intermediate in the aqueous cleavage of the Si-O bond of Si(OSiH3)(OH)2-OH (a cluster model of SiO2) by HF with H3O⁺, 3 further explicit waters, etchant at 1 mol/L, its parts already together, associative path; at this point: adduct / B3LYP-D4/C-PCM / Si-O distance (bond to the leaving group) 1.881 Å / Si-F distance (new bond) 1.701 Å / angle between the new bond and the bond to the leaving group 179 degrees
bare monoclinic ZrO<sub>2</sub>(-111) substrate, ordered monolayer of the thiol C6H6S (R-SH → RS* + H*, R = phenyl, H* on a surface anion) / optB88-vdW on rev-vdW-DF2 geometries (remark: this kind of calculation missed its lab check; at one density or more, protons moved, so the layer isn't quite the equation's product) / packing density with the lowest energy per molecule (out of 2.25 and 4.51) 2.25 molecules/nm²
amorphous Al2O3 with 7.2 OH per nm², reaction O-H* + MoCl5 → O-MoCl4* + HCl at a full inhibitor layer of iodoethane (bound by EtI + H* → C2H5* + HI; 4.5 per nm²), less one molecule per cell,, 1.11 nm² cell, gas at 10 Pa / transition-state theory on HSE06-D3(BJ)//r2SCAN+rVV10 (remark: not checked against measurements; one patch of a glass that a learned potential made; the slab has a lower form; with estimated vibrations) / log10 of the net rate per site in s⁻¹, ignoring competing reactions (250 °C) 0.8 / log10 of the net rate per site in s⁻¹, ignoring competing reactions (400 °C) 0.3 / log10 of the net rate per site in s⁻¹, ignoring competing reactions (550 °C) 0.1
dimerized Si(100) (2×1) with a single Cl chemisorbed on every dimer atom, one impact of a neutral 15 eV Ar atom, incident along the normal, aimed at a point 0.1 Å from the highest Si atom, on a line that passes 0.75 Å from Cl 1.9 Å above the top and 0.10 Å from Si at the top, slab at 0 K / r2SCAN+rVV10 on r2SCAN geometries (remark: not checked against measurements; one trajectory, not a mean) / lasting energy change (of the relaxed slab and whatever left it, at rest, over the untouched slab and the free projectile) 4.40 eV
Mo thermal ALD on Mo(110) with MoO<sub>2</sub>Cl<sub>2</sub> as the precursor and HCOOH as the co-reactant, doses: 10 Pa for 2 s then 100 Pa for 10 s, with 5 s purges / a mean-field microkinetic model on r2SCAN+rVV10//rev-vdW-DF2 (worse than guessing on published processes) (remark: this model missed its lab check; saturation is unsure, as dense layers rebuild the surface; no growth of Mo, with solid MoO2 favoured; that may be false, as this functional puts deposition too far uphill) / net Mo growth per cycle (300 °C) 0.00 atoms/nm² / net Mo growth per cycle (400 °C) 0.00 atoms/nm²
w-Al<sub>0.67</sub>Sc<sub>0.33</sub>N:La with La at 12.5% of cation sites, fully relaxed, single Al<sub>26</sub>Sc<sub>16</sub>La<sub>6</sub>N<sub>48</sub> SQS, single domain / r2SCAN+rVV10 (remark: not checked against measurements) / elastic constant C11 232 GPa / elastic constant C12 137 GPa / elastic constant C13 117 GPa / elastic constant C33 206 GPa / elastic constant C44 77 GPa
pre-reaction complex of the gas-phase ligand exchange AlF<sub>3</sub> + Al(CH<sub>3</sub>)<sub>3</sub> → Al(CH<sub>3</sub>)F<sub>2</sub> + Al(CH<sub>3</sub>)<sub>2</sub>F, spin-zero state / ωB97X-D3(BJ) / entropy at 298 K and 1 bar relative to the separated reactants -137.2 J/(mol K) / total Hirshfeld charge on the first reactant's atoms -0.34 e
amorphous SiO<sub>2</sub> film surface with an areal OH density of 4.1/nm², MoCl5 adsorbed on a full inhibitor layer of butyltrihydroxysilane (bound by Si(nBu)(OH)3 + H* → SiC4H11O2* + H2O; 2.8 per nm²), less one molecule per cell,, surface cell area 1.45 nm² / transition-state theory on optB88-vdW//r2SCAN+rVV10 (remark: not checked against measurements; one patch of a glass that a learned potential made; the slab has a lower form; with estimated vibrations) / Arrhenius activation energy of molecular desorption (400 °C) 1.50 eV / log10 of the rate constant of molecular desorption in s⁻¹ (250 °C) 4.2 / log10 of the rate constant of molecular desorption in s⁻¹ (400 °C) 7.4 / log10 of the rate constant of molecular desorption in s⁻¹ (550 °C) 9.5
gaseous OAc, name: the neutral radical of the acetato ligand / binary-encounter-Bethe (BEB) theory on Hartree-Fock orbitals with an ωB97M-V threshold (remark: not checked against measurements) / total electron-impact ionization cross section at 12 eV 0.0281 Å² / total electron-impact ionization cross section at 15 eV 0.301 Å² / total electron-impact ionization cross section at 20 eV 1.24 Å² / total electron-impact ionization cross section at 30 eV 3.35 Å² / total electron-impact ionization cross section at 50 eV 5.54 Å² / total electron-impact ionization cross section at 70 eV 6.31 Å²
gaseous GaH3(C2H4), name: (ethylene)trihydridogallium / B2GP-PLYP-D3(BJ)//ωB97X-D3(BJ) (remark: not checked against measurements) / vertical ionization energy 10.42 eV / adiabatic ionization energy (the cation is rearranged) 7.92 eV / adiabatic electron affinity 0.47 eV / anion vertical detachment energy 1.83 eV
CH<sub>3</sub>NH* dissociation to CH<sub>3</sub>* + NH* over the Ru/Si-terminated CsCl-type RuSi(110) slab / optB88-vdW//rev-vdW-DF2 (remark: not checked against measurements) / reaction energy (each species adsorbed separately) 0.01 eV
unimolecular decomposition of the free ReO<sub>3</sub>(OH) cation to O + ReO<sub>2</sub>(OH)⁺ / ωB97M-V//ωB97X-D3(BJ) (remark: not checked against measurements) / dissociation energy at 0 K 3.61 eV
C<sub>4</sub>H<sub>5</sub>NO<sub>4</sub>²⁻ in water, singlet; ligand, in any protonation state: iminodiacetate / ωB97M-V/SMD//B3LYP-D4 with no outer waters / HOMO energy -8.408 eV / LUMO energy (may be a diffuse state) 1.135 eV / continuum solvation energy -835.2 kJ/mol / dipole moment (about the center of mass) 6.01 D
orthorhombic Pt<sub>2</sub>Al (space group Pnma, No. 62), geometry optimized at the r²SCAN level, axis convention b < a < c / LAK / mean Fermi velocity 5.68 ×10⁵ m/s
gas-phase reaction Si(nPr)4 → Si(nPr)3 + nPr / ωB97M(2)//PBE0-D3(BJ) / bond dissociation enthalpy at 298 K 377.4 kJ/mol
gaseous Pd(CO)3, name: tricarbonylpalladium / ωB97X-D3(BJ) / Hirshfeld charge on the Pd atom 0.34 e / Hirshfeld charge on each carbonyl ligand -0.11 e